TaNiAl (space group P-6m2) was studied in WC, where its density of states within about 0.2 eV of the Fermi level equals 0.822 states/eV per atom and its mean Fermi velocity equals 2.302 10⁵ m/s.
Within HSE06, Ag2Ru5 (space group I4/mmm) (on the lattice of Ag2Cu5) is found to have a density of states within about 0.2 eV of the Fermi level of 0.800 states/eV per atom.
Within HSE12s, LiO8 (space group C2, monoclinic) (remark: doubtful: it relaxed to a cell whose proportions differ from the given one's by over 8%) is found to have a density of states within about 0.2 eV of the Fermi level of 0.212 states/eV per atom.
Within r2SCAN+rVV10, Al7AgLa2 (space group P4mm, tetragonal) (remark: doubtful: the average over energy may be far from the value at the Fermi level itself, and can even change the other way) is found to have a density of states within about 0.2 eV of the Fermi level of 0.340 states/eV per atom.
Within OFR2, Y5B (space group R-3m, rhombohedral) (remark: doubtful: the average over energy may be far from the value at the Fermi level itself, and can even change the other way) is found to have a density of states within about 0.2 eV of the Fermi level of 1.349 states/eV per atom.
Within HISS, PbSc3 (space group Pm-3m, cubic) is found to have a density of states within about 0.2 eV of the Fermi level of 1.750 states/eV per atom and a mean Fermi velocity of 2.507 10⁵ m/s.
Si2CGe (space group P-4m2) (at 7.5 GPa) was studied in r2SCAN, where its density of states within about 0.2 eV of the Fermi level equals 0.152 states/eV per atom, its mean Fermi velocity equals 4.808 10⁵ m/s, its Drude plasma energy (mean over directions) equals 2.620 eV, its Drude plasma energy (in the basal plane) equals 2.782 eV, its Drude plasma energy (along c) equals 2.261 eV and its resistivity times mean free path, ρλ (mean over directions) equals 40.30 10⁻¹⁶ Ω m².
Within WC, Hf2CS (space group R-3m) (on the lattice of Hf2CSe) is found to have a density of states within about 0.2 eV of the Fermi level of 0.338 states/eV per atom and a mean Fermi velocity of 3.784 10⁵ m/s.